We ran r2SCAN0+SOC on HfTiSi2O8 (I-4m2) and found that its calculated smallest direct gap is 5.554 eV.